β-silicon carbide, (111) biaxial strain, ε = +3% | PET-OMat-S (machine-learned potential) | lattice thermal conductivity (κxx + κyy + κzz)/3 at 300 K: 289.4 W m⁻¹ K⁻¹ | κL (⊥ c, 300 K): 273.0 W m⁻¹ K⁻¹ | lattice thermal conductivity parallel to c (300 K): 322.2 W m⁻¹ K⁻¹ | orientation-averaged phonon thermal conductivity at 300 K for isotopically pure material: 323.8 W m⁻¹ K⁻¹; vs measured: unstrained SiC (β (3C), F-43m): thermal conductivity = 490 W/(m K) (single crystal, 300 K); unstrained SiC (β, F-43m): thermal conductivity = 490 W/(m K)
Zr2TaN3 (No. 71), at the lattice parameters of Zr2VN3 | DFT (PBEsol) | N(E) within ~0.2 eV of EF: 0.342 states/eV per atom
Ca3HgF8 (No. 221) | B3PW91 (remark: doubtful: it includes the strain energy of another functional's geometry) | enthalpy of mixing ΔH_mix from the Fm-3m end members CaF2 and HgF2: 0.248 meV per atom
FeIn (Pm-3m) | r2SCAN meta-GGA | mass density: 8.720 g/cc | mean distance to the closest neighbouring atom: 2.764 angstrom | unit-cell parameter a: 3.191 angstrom | mean distance between the indium site and the 8 closest atoms: 2.764 angstrom
K5H4F (C2/m) | HISS | computed energy band gap: 5.4 eV
wurtz-stannite Cu2CdSiS4, at p = 2.5 GPa | DFT (PBEsol) (remark: doubtful) | average electronic part of the relative permittivity: 7.814 | directionally averaged long-wavelength refractive index: 2.795
Cs4Ca2MgZnAs4 (No. 121) | SOGGA (remark: doubtful) | direction-averaged hole mass mh (harmonic mean): 0.981 m₀
titanium orthosilicate (TiSiO4) (No. 26) | MACE-MPA-0+D3(BJ) (machine-learned potential) | frequency of the lowest Γ-point optical mode (negative values denote imaginary frequencies): 96.28 cm^-1
Sr2SSe (No. 123) | PBEsol+D3(BJ) | computed energy band gap: 2.6 eV
YCu4Ag (No. 216) | r2SCAN meta-GGA (remark: without LO-TO splitting) | highest phonon wavenumber at q = 0 (without LO–TO splitting): 274 cm^-1
HfZrTi2N2 (Pm) | PET-MAD-S 1.6 (machine-learned potential) | formation energy per atom: -1.4 eV/atom
SrBePH (No. 156) | DFT (PBEsol) | bulk modulus B: 70 GPa